formula & case & theory & remark & bond dissociation energy D_0 [eV] \\
\hline
the gas-phase dissociation GaCl3(thf) → GaCl2(thf) + Cl & thf: tetrahydrofuran & ωB97M-V//ωB97X-D3(BJ) & not checked against measurements & 4.49 \\
gas-phase dissociation AlMe2(OtBu) → AlMe(OtBu) + CH3 & - & ωB97M-V//ωB97X-D3(BJ) & not checked against measurements & 3.64 \\
gas-phase dissociation YCp → Y + Cp & - & ωB97M-V//ωB97X-D3(BJ) & not checked against measurements; a ground state's spin is unsure; an atom's spin-orbit lowering may be too small & 4.06 \\
gas-phase dissociation TiCp2 → TiCp + Cp & - & ωB97M-V//ωB97X-D3(BJ) & not checked against measurements; a ground state's spin is unsure & 4.87 \\
reaction POF$_{3}$(g) → PF$_{3}$(g) + O(g) & - & PBE0-D3(BJ)//ωB97X-D3(BJ) & not checked against measurements & 5.48 \\
gas-phase dissociation ZnH(NEtMe) → Zn(NEtMe) + H & - & ωB97M-V//ωB97X-D3(BJ) & not checked against measurements & 3.54 \\
the gas-phase dissociation InCl(OMe) → InCl + OCH3 & - & PBE0-D3(BJ)//ωB97X-D3(BJ) & not checked against measurements & 0.95 \\
the gas-phase dissociation GaMe3(NHMe2) → GaMe2(NHMe2) + CH3 & - & PBE0-D3(BJ)//ωB97X-D3(BJ) & not checked against measurements & 3.25 \\